{"compound": "amorphous HfO₂ surface with 6.7 F atoms per nm²", "system": "reaction Ru(tmm)(CO)3 → Ru(tmm)(CO)2* + CO (Ru(tmm)(CO)3 = tricarbonyl(trimethylenemethane)ruthenium) at a full inhibitor layer of butanethiol (bound by BuSH + F* → C4H9S* + HF; 4.2 per nm²), less one molecule per cell,, 10 Pa gas pressure, 1.19 nm² cell", "method": "transition-state theory on HSE06-D3(BJ)//r²SCAN+rVV10", "remark": "not checked against measurements; one patch of a glass that a learned potential made; the slab has a lower form; with estimated vibrations", "Ea(from adsorbed state, 250 °C) in the Arrhenius rate law [eV]": 1.87, "log10 of the forward rate constant from the adsorbed state (s⁻¹) at 250 °C": -5.3, "log10 of the back-reaction rate constant in s⁻¹ at 250 °C": 10.8, "log10 of the reaction probability per impingement at T = 250 °C": -16.6}